- CuInNa2P2, slab model of the (001) surface, about 7 Å thick, with Li for the outermost Na: r²SCAN+D3(BJ) EA 2.6 eV
- MgO, slab model of the (110) surface, about 12 Å thick, with Zn for the outermost Mg: HSE06@PBE EA 4.2 eV
- BrRe3Se2Te2 (P-1, triclinic), atomically thin sheet, 1 layer: HSE06@PBE EA 4.8 eV
- Ta2O5 (Cmmm), (010) surface, 19.5 Å film: LAK EA 4.4 eV [experiment: Ta2O5 (phase not stated): electron affinity 3.3 eV]
- Li2Te, slab model of the (111) surface, about 11 Å thick, with In for the outermost Li: SCAN EA 2.8 eV
- In2SeTe (P63mc, hexagonal), atomically thin sheet, 1 layer: HSE06@PBE (remark: doubtful) EA 3.9 eV
- wurtzite SZn, (10-10) face, 6.6 Å film: HSE06@PBE EA 3.2 eV [experiment: SZn (zincblende, F-43m): electron affinity 3.9 eV]
- CuPt-ordered AlAs2Ga (R3m, rhombohedral), (11-20) face, 10.0 Å film: PBEsol EA 4.5 eV
- Cl3Li2N3NaSc3 (Cm, monoclinic), (010) face, 15.0 Å film: PBEsol EA 2.1 eV
- MoTe2, sheet: r2SCAN EA 3.9 eV
- B3Sb2As (Imm2), (100) surface, 3.6 Å film: PBEsol EA 4.2 eV
- hexagonal Lu2O3, (0001) face, 5.7 Å film: rSCAN EA 2.8 eV [experiment: Lu2O3 (Ia-3): electron affinity 2 eV]
- Si5C (I-4m2), (100) surface, 3.6 Å film, hydrogen-capped: PBEsol EA 3.5 eV
- GaSbSe2Te (R3m, rhombohedral), atomically thin sheet, 1 layer: PBE+D3(BJ) (remark: doubtful) EA 5.1 eV
- SrTe, slab model of the (001) surface, about 13 Å thick: LAK EA 2.4 eV
- thortveitite-type As2Cd2O7, (110) face, 16.4 Å film: PBEsol EA 5.4 eV